[ωB97M-V/SMD//B3LYP-D4] aqueous wet-etch step cleaving the Ti-N bond of TiF3-NHTi(OH)3 with HO2⁻ as an intact O-O-bonded species, TiF3-NHTi(OH)3 representing the oxidised surface of Ti nitride, 3 further explicit waters, etchant at 1 mol/L, a path on which the metal first binds the new group (remark: this method missed its lab check; includes the metal's uptake of water; the metal may hold too few waters; forms with a further bridge, which can be much lower, were left out): electronic energy of the reactant complex relative to the isolated reactants = -233.9 kJ mol⁻¹, ΔE‡_el (separated reactants → TS1, Ti-O bond formation) = -199.8 kJ mol⁻¹, electronic energy of the first intermediate (bond intact, new non-water ligand on the metal) relative to the separated reactants = -217.0 kJ mol⁻¹, ΔE(TS2, H transfer) relative to separated reactants = -193.8 kJ mol⁻¹, electronic energy ΔE of intermediate 2 measured from the isolated reactants, with the bond retained and a new non-aqua ligand on the metal = -239.1 kJ mol⁻¹, ΔE_elec of the third TS (2 H transfers) relative to the isolated reactants = -223.8 kJ mol⁻¹